Calculated properties

We ran r2SCAN meta-GGA on the S_i defect in V4GaC3 (space group P6_3/mmc) and found that its single-atom sulfur binding energy in the host is -2.67 eV, its relaxation volume Ω_rel of an interstitial sulfur atom is 16.7 Å³ and its net spin moment change of the simulation cell after inserting one sulfur atom is 0.00 μB. When the S_i defect in Hf2InN (space group P6_3/mmc) is calculated with r2SCAN meta-GGA (remark: with one N atom pushed out of its site, with the framework broken), the single-atom sulfur binding energy in the host is -1.41 eV.